Simulation summary

CHNHC/Ru(10-11) by optB88-vdW//rev-vdW-DF2 (remark: the same calculation in rev-vdW-DF2 missed its lab check) => formation energy (against CH4(g), NH3(g) and H2(g)) 2.16 eV
OH adsorbed on Mo(110) precovered with 2.7 CH2CHCH2 per nm², 1.12 nm² cell by rev-vdW-DF2 (remark: this method missed its lab check on clean surfaces) => formation energy (against H2O(g) and H2(g)) -1.22 eV, change in adsorption energy from the clean surface (positive if weaker) 0.19 eV
O interstitial defect in a low-density amorphous InGaZnO4 network (5.53 g cm⁻³), at a site where it rests at charge 0 as a peroxide ion, with O bonded to In at 2.29 Å, In at 2.29 Å, and O bonded to In at 2.12 Å, In at 2.22 Å, In at 2.31 Å, Fermi level at the conduction band minimum, against ½O2 by DD-PBE0 (remark: a learned potential made the glass; not checked against measurements, and a related check on crystals missed; one site in one model) => formation energy (charge 0) 1.26 eV, formation energy (charge -2) -2.12 eV